Computed values

With hybrid DFT (HSE06), we obtain for the (001) surface of Sc4CSn2 (I4/mmm) (14.8 Å film) a calculated band gap E_g of 0.26 eV.
Calculations on ZnLi2Si (0001) (P6_3/mmc, no. 194) (4.1 Å thick) with DFT (PBEsol) (remark: doubtful: the gap is so narrow that the bands may be crossed or inverted) yield a calculated band gap E_g of 0.04 eV.
With DFT (r2SCAN), we obtain for Ru4Nb3Ta (110) (P4/mmm, no. 123) (4.3 Å thick) a calculated band gap E_g of 0.00 eV.
Calculations on CaSrTe4 (100) (P4/nbm, no. 125) (6.8 Å thick) with hybrid DFT (HSE06) yield a calculated band gap E_g of 2.08 eV.